otherwise H-covered Si(001)-2×1 with rebonded SB steps, reaction GeH2(g) → GeH2* (addition to dangling bonds; the Ge atom bridges the two sites) at two neighbouring rebonded atoms at a step's foot (bare Si and bare Si), 4.73 nm² cell by r²SCAN+rVV10 → smaller of the two new germanium–silicon bond lengths in the product structure 2.46 Å, R_Ge–Si (product, longer of two bonds formed) 2.47 Å